First-principles data

At the r2SCAN level, Al₄Ni₂PtHf (space group No. 160) (in the TiPtNi₂Al₄ lattice) shows a DOS near EF (about ±0.2 eV) of 0.468 states/eV per atom.